First-principles data

formula, space group, system, method, remark, result
LiMgPdSn-type GaNiCoMn, -, -, DFT-r2SCAN, -, V/N 11.8 Å3/atom
NbU3K4O12, "Im-3m, #229", -, r2SCAN+U, -, enthalpy of formation -3.08 eV per atom
CrZrP, "P4/nmm, #129", -, DFT-r2SCAN, -, computed band gap 0.00 eV
ZnIr5Ti6, "C2/m, #12", Mössbauer hyperfine parameters of 193Ir, DFT-r2SCAN, -, site-averaged isomer shift δIS (rel. to Ir metal) 1.47 mm/s
ordered Ba0.5Sr1.5Ir, "C2/m, #12", -, r2SCAN+rVV10, "metallic, and in good metals electrons carry most of the heat", ratio of bulk modulus to shear modulus 2.31; longitudinal wave speed cL 2.58 km s⁻¹; speed of sound (transverse waves) 1.35 km s⁻¹; average speed of sound 1.51 km s⁻¹; θD 134 K; minimum lattice contribution to the thermal conductivity 0.26 W/mK
CrVP4O14, "P1, #1", -, r2SCAN+U, -, C44 76.5 GPa; C55 68.5 GPa; C66 36.6 GPa; C14 -4.2 GPa; C15 -1.6 GPa; C16 23.1 GPa
KAlTiO4, P31c, -, DFT-r2SCAN, -, ΔE_hull 16 meV/atom; E_coh 5.98 eV per atom; density ρ 2.58 g/cc
GaRhTiMg, "F-43m, #216", -, DFT-r2SCAN, -, occupation n_4p per Ga atom 3.0; centroid of the occupied Ga 4p PDOS (E_VBM = 0) -2.76 eV
AuTcP2O8, "P-1, #2", -, r2SCAN shifted to the HSE06 gap, -, long-wavelength refractive index 2.12; ε_inf 4.49; RI at 589 nm 2.77; long-wavelength birefringence 0.404; birefringence at 589 nm 1.506; direct-transition absorption onset at α = 1 × 10⁴ cm⁻¹ 2.14 eV
ZnNi7P2, "I4/mmm, #139", -, DFT-r2SCAN, -, enthalpy of formation -0.39 eV per atom
VLa2CaO6, "P2_1/c, #14", -, r2SCAN+U, -, enthalpy of formation -3.37 eV per atom
TlCrBr4, C2/c, -, r2SCAN+U+rVV10 shifted to the HSE06 gap, -, long-wavelength refractive index 2.15; ε_inf 4.64; RI at 589 nm 2.32; long-wavelength birefringence 0.042; birefringence at 589 nm 0.059; direct-transition absorption onset at α = 1 × 10⁴ cm⁻¹ 2.44 eV